DFT results

We ran r²SCAN on P2-type CoNaO2 and found that its mass per unit volume is 5.07 g/cm^3, its energy above the lowest-energy combination of other phases is 13 meV/atom and its atomization energy per atom is 4.44 eV per atom.
When SnTiSb in Fddd is calculated with GGA-PBEsol, the shear elastic modulus is 57 GPa and the tensile modulus is 143 GPa.